Computed values

When HfTaGa [P4/nmm] is calculated with SevenNet-l3i5 (machine-learned potential) (remark: without LO-TO splitting), the maximum zone-center phonon frequency (no LO-TO splitting) is 216 1/cm.